Q: What does DFT (r2SCAN) give for SrPdP (P63/mmc)?
A: The wavenumber of the lowest-lying optical phonon at the Brillouin zone centre (negative if imaginary) is 74.35 cm^-1.

Q: What does DFT (PBEsol) give for MnFe5Pd2 (Pmmm)?
A: The net spin moment is 2.21 Bohr magnetons per atom.